1. elementary step HCOOH* ⟶ CHOH* + O* on a Ru(10-15) surface precovered with trimethylenemethane, C(CH2)3, at 2.2 nm⁻², 1.35 nm² cell, tmm: trimethylenemethane: rev-vdW-DF2 (remark: this method missed its lab check on clean surfaces' barriers; the layer has a lower arrangement that the search missed; counts from the reactant's rearranged layer; the search may have missed a lower arrangement of the layer) E_TS(covered) − E_TS(clean), both relative to the gas phase 0.06 eV